First-principles data

cubic KPb3 in Pm-3m, No. 221
functional: MACE-MPA-0 (machine-learned potential)
remark: doubtful: the cell and its end members may not have kept one structure
alloy formation energy referenced to the Fm-3m phases of potassium and lead: -54.46 meV per atom